Simulation summary

Q: What does r2SCAN with spin–orbit coupling + Boltzmann transport with a constant mean free path give for Heusler InZrCu$_{2}$ (relaxed using the r2SCAN functional) (remark: not checked against measurements)?
A: The transverse ordinary magnetoresistance Δρ/ρ$_{0}$ (three-axis mean, B × mean free path = 100 T·nm) is 0.20 %, the transverse ordinary magnetoresistance Δρ/ρ$_{0}$ (three-axis mean, B × mean free path = 1000 T·nm) is 11 %, the longitudinal orbital MR (three-axis average, field × mean free path = 100 T nm) is 0.27 % and the longitudinal orbital MR (three-axis average, field × mean free path = 1000 T nm) is 14 %.

Task: estimate the LAK + Boltzmann transport with a constant mean free path result for ZrNbP (Pnma) (r2SCAN structure, axes b < a < c) (remark: not checked against measurements).
Answer: transverse ordinary magnetoresistance Δρ/ρ$_{0}$ (three-axis mean, B × mean free path = 100 T·nm) 3.5 %, transverse ordinary magnetoresistance Δρ/ρ$_{0}$ (three-axis mean, B × mean free path = 1000 T·nm) 96 %, longitudinal orbital MR (three-axis average, field × mean free path = 100 T nm) 1.4 % and longitudinal orbital MR (three-axis average, field × mean free path = 1000 T nm) 24 %

Q: What does LAK + Boltzmann transport with a constant mean free path give for Pd5Cu5B2 (F-43m) (r2SCAN structure) (remark: not checked against measurements)?
A: The transverse ordinary magnetoresistance Δρ/ρ$_{0}$ (three-axis mean, B × mean free path = 100 T·nm) is 4.9 %, the transverse ordinary magnetoresistance Δρ/ρ$_{0}$ (three-axis mean, B × mean free path = 1000 T·nm) is 78 %, the longitudinal orbital MR (three-axis average, field × mean free path = 100 T nm) is 1.1 % and the longitudinal orbital MR (three-axis average, field × mean free path = 1000 T nm) is 12 %.

Task: estimate the LAK + Boltzmann transport with a constant mean free path result for WBe12 (I4/mmm) (r2SCAN structure) (remark: not checked against measurements).
Answer: transverse ordinary magnetoresistance Δρ/ρ$_{0}$ (three-axis mean, B × mean free path = 100 T·nm) 3.4 %, transverse ordinary magnetoresistance Δρ/ρ$_{0}$ (three-axis mean, B × mean free path = 1000 T·nm) 76 %, longitudinal orbital MR (three-axis average, field × mean free path = 100 T nm) 1.4 % and longitudinal orbital MR (three-axis average, field × mean free path = 1000 T nm) 19 %

Q: What does HSE06 + Boltzmann transport with a constant mean free path give for Cd$_{3}$Sc (P6$_{3}$/mmc, no. 194) (relaxed using the r2SCAN functional) (remark: not checked against measurements)?
A: The transverse ordinary magnetoresistance Δρ/ρ$_{0}$ (three-axis mean, B × mean free path = 100 T·nm) is 1.6 %, the transverse ordinary magnetoresistance Δρ/ρ$_{0}$ (three-axis mean, B × mean free path = 1000 T·nm) is 56 %, the longitudinal orbital MR (three-axis average, field × mean free path = 100 T nm) is 0.56 % and the longitudinal orbital MR (three-axis average, field × mean free path = 1000 T nm) is 14 %.

Q: What does PBEsol + Boltzmann transport with a constant mean free path give for La3TiBi5 (P63/mcm) (r2SCAN structure) (remark: not checked against measurements; without dispersion, so weakly bound layers or chains may lie too far apart)?
A: The transverse ordinary magnetoresistance Δρ/ρ$_{0}$ (three-axis mean, B × mean free path = 100 T·nm) is 3.6 %, the transverse ordinary magnetoresistance Δρ/ρ$_{0}$ (three-axis mean, B × mean free path = 1000 T·nm) is 61 %, the longitudinal orbital MR (three-axis average, field × mean free path = 100 T nm) is 2.4 % and the longitudinal orbital MR (three-axis average, field × mean free path = 1000 T nm) is 34 %.

Q: What does HSE06 + Boltzmann transport with a constant mean free path give for PdTa (P4/nmm, no. 129) (relaxed using the r2SCAN functional) (remark: not checked against measurements)?
A: The transverse ordinary magnetoresistance Δρ/ρ$_{0}$ (three-axis mean, B × mean free path = 100 T·nm) is 0.59 %, the transverse ordinary magnetoresistance Δρ/ρ$_{0}$ (three-axis mean, B × mean free path = 1000 T·nm) is 23 %, the longitudinal orbital MR (three-axis average, field × mean free path = 100 T nm) is 0.21 % and the longitudinal orbital MR (three-axis average, field × mean free path = 1000 T nm) is 9.1 %.

Task: estimate the PBEsol + Boltzmann transport with a constant mean free path result for antiperovskite AlSc$_{3}$C (Pm$\bar{3}$m, no. 221) (relaxed using the r2SCAN functional) (remark: not checked against measurements; its Fermi surface is small, so slight doping could change this greatly).
Answer: transverse ordinary magnetoresistance Δρ/ρ$_{0}$ (three-axis mean, B × mean free path = 100 T·nm) 5.2 %, transverse ordinary magnetoresistance Δρ/ρ$_{0}$ (three-axis mean, B × mean free path = 1000 T·nm) 160 %, longitudinal orbital MR (three-axis average, field × mean free path = 100 T nm) 0.97 % and longitudinal orbital MR (three-axis average, field × mean free path = 1000 T nm) 8.6 %